When interstitial Fe next to interstitial H in diamond cubic Si (space group Fd-3m) (charge +1, spin 1, about Cs symmetry, nucleus: Si with 1 H at 1.64 Å, 4 Si at 2.36 to 2.55 Å and 1 Fe at 2.44 Å, 2.44 Å from the atom with the most spin) is calculated with HSE06 (remark: the isotropic part lacks core polarization), the isotropic part of the ²⁹Si hyperfine tensor is 24.1 MHz and the anisotropic ²⁹Si hyperfine constant b (A∥ = a + 2b) is -2.70 MHz.

When a Pt_Si center in β-Si3N4 (charge -1, spin 1/2, about C1 symmetry, nucleus: Si with 4 N at 1.66 to 1.75 Å, 3.18 Å from the atom with the most spin, mean of 2 alike) is calculated with PBEsol on HSE06 geometries (remark: the isotropic part lacks core polarization), the isotropic part of the ²⁹Si hyperfine tensor is 6.64 MHz and the anisotropic ²⁹Si hyperfine constant b (A∥ = a + 2b) is -1.19 MHz.

When a Cu_Si center in 4H-SiC (4H polytype, charge -2, spin 1/2, on the hexagonal site of Si, about Cs symmetry, nucleus: Si with 4 C at 1.82 to 1.90 Å, 3.08 Å from the atom with the most spin, mean of 4 alike) is calculated with HSE06 (remark: the isotropic part lacks core polarization), the isotropic part of the ²⁹Si hyperfine tensor is 11.1 MHz and the anisotropic ²⁹Si hyperfine constant b (A∥ = a + 2b) is -0.38 MHz.

We ran HSE06 on a C_N center in sinoite (Si2N2O) (charge 0, spin 1/2, about C1 symmetry, nucleus: Si with 1 O at 1.62 Å, 2 N at 1.72 to 1.73 Å and 1 C at 1.81 Å, 1.81 Å from the atom with the most spin) (remark: the isotropic part lacks core polarization) and found that its isotropic part of the ²⁹Si hyperfine tensor is 34.2 MHz and its anisotropic ²⁹Si hyperfine constant b (A∥ = a + 2b) is -1.24 MHz.

When Sn on Si's site next to interstitial O in alpha-quartz SiO2 (space group P3221) (charge +1, spin 1/2, about C1 symmetry, nucleus: Si with 4 O at 1.59 to 1.62 Å, 5.17 Å from the atom with the most spin) is calculated with HSE06 (remark: the isotropic part lacks core polarization), the isotropic part of the ²⁹Si hyperfine tensor is 0.43 MHz and the anisotropic ²⁹Si hyperfine constant b (A∥ = a + 2b) is -0.14 MHz.